DFT results

Crystal & Space group & System & Theory & Remark & Result \\
\hline
amorphous HfO2 on amorphous SiO2 & - & O atom (bonded to 3 Hf at 2.00 to 2.29 Å; 2.4 Å from the defect's centre; 1.7 Å into the amorphous HfO2 from the interface) at interstitial H (charge -1; 0.4 Å into the amorphous SiO2 from the interface) in a stack & HSE06 ΔSCF & atoms' shifts narrowly missed their lab check; one small model of the interface; includes a wider rearrangement of the stack; not converged with the cell's size & O 1s core-electron binding energy shift (ΔCEBE), zeroed at the interior average of the amorphous HfO$_2$ film without the defect -0.80 eV \\
SiO$_2$ & P4$_1$2$_1$2 & α-cristobalite structure, tension along [100] under uniaxial stress & r2SCAN & - & small-strain Young's modulus 59 GPa \\
HI* dissociation into H* and I* on N(CH$_3$)$_2$-covered Mo(110) (N(CH$_3$)$_2$ coverage 4.5 nm⁻²) & - & 1.12 nm² of surface per periodic cell & optB88-vdW//rev-vdW-DF2 & the same calculation in rev-vdW-DF2 missed its lab check on clean surfaces' barriers; the layer rearranges into a higher form than its reference, and a lower one may exist; the clean surface was searched harder than the layer; the saddle is mainly another motion than the bond's breaking; the clean surface's value is doubtful & transition-state energy relative to that on the clean surface, both referenced to the gas phase 0.64 eV \\
near-interface V_O–Cl defect in the o-Hf$_{0.5}$Zr$_{0.5}$O$_2$(100)/a-Al$_2$O$_3$ stack & - & 0.0 angstroms inside the Al$_2$O$_3$ (amorphous) from interface 1 & HSE06 & one site in one model & spin-only total magnetic moment of the supercell, charge state -3 0.00 μB; shortest bond distance from the Cl atom, to a neighbouring Al, charge state -3 2.319 Å; q$_{IAO}$(Cl), charge state -3 0.02 e \\
bare TiN (100) substrate & - & Cl atom (bonded to W) of intact adsorbed WCl5, coverage 0.86 × 10¹⁴ cm⁻² & PBEsol ΔSCF on r2SCAN+rVV10 geometries & its lab check passed, but had no case like this; a charge-transfer final state, so the main line may lie higher & Cl 2p3/2 core-level binding energy (CLBE, Fermi-level reference, aligned to one measured peak) 197.74 eV \\
bare Ir(111) & - & band of the umbrella of CH3 bonded to Si (3 modes per cell) at the reacting site before the step Cl* + SiMe3* → SiMe3Cl (earlier: SiMe3Cl dissociates at its bond to Cl), 1.0 nm² cell & r2SCAN+rVV10 & not checked against measurements & out-of-plane IR intensity per cell 3.8 km/mol \\
wurtzite InN & - & In-site Ir & r2SCAN & the spin is unsure & number of unpaired electrons per defect of charge +3 1; number of unpaired electrons per defect of charge +2 0.0; Ir local moment for q = +3 (PAW sphere) 0.36 μB \\
non-crystalline In–Ga–Zn oxide with [In]:[Ga]:[Zn] = 2:1:1 & - & O atom (bonded to 3 In and 1 Ga; 3.00 Å from the defect) at an O vacancy holding one H (charge -1; as H on metal; the missing O was bonded to 1 In, 2 Ga and 1 Zn; nearest metals Ga at 1.6 Å, Ga at 1.6 Å, Zn at 2.1 Å, In at 2.1 Å and In at 3.7 Å) & HSE06 on r2SCAN geometries & such values missed their lab check; a learned potential made the glass; it may ionize in a larger cell; metals trap two of the electrons, and in HSE06 such forms are almost never as stable as charge +1 & ¹⁷O QCC (C_Q) -1.54 MHz \\